Computed values

With DFT-PBEsol, we obtain for tetragonal C3 Ge1 Si12 (space group I$\bar{4}$m2) a density of 2.870 g/cm³, a mean distance to the nearest neighbour of 2.079 Å, a lattice constant a of 7.132 Å, a lattice constant c of 10.14 Å, a mean distance from Ge to its 4 nearest neighbours of 2.313 Å and a mean distance from C to its 4 nearest neighbours of 2.018 Å. With DFT-PBEsol, we obtain for Si$_{Sn}^{×}$ in trigonal ordered Sn$_{0.25}$Si$_{0.75}$ (space group P$\bar{3}$m1) (32-atom cell) a mean outward shift of the defect site's first shell of neighbours of -0.158 Å and a largest shift of a host atom of 0.188 Å. With DFT (LDA), we obtain for InAlPSb (space group P3m1) a density of states within about 0.4 eV of the Fermi level of 0.118 states/eV per atom. Calculations on Sb$_{Si}$ (9-fold site) in trigonal diplatinum silicide (space group P31m) (1 in 9) with PET-OMAD-S (machine-learned potential) yield a substitution energy of 2.19 eV. Calculations on the (001) surface of ScInN2 (space group I41/amd) (9.1 Å film) with DFT-PBEsol yield a surface energy of 1.11 J/m². With DFT-PBE, we obtain for the (10$\bar{1}$0) surface of hcp nickel (8.6 Å film) a density of states within about 0.2 eV of the Fermi level of 1.887 states/eV per atom, a spin polarisation near the Fermi level of -81.24 % and a largest spin moment on one atom of 0.697 μB. Calculations on the (11$\bar{2}$0) surface of rhombohedral Co1 O1 Pt1 Se1 (space group R3m) (7.9 Å film) with DFT-PBE yield a work function of 4.94 eV. With DFT-PBEsol, we obtain for the (001) surface of tetragonal diiron arsenide (space group P4/nmm) (11.5 Å film) a work function of 3.97 eV.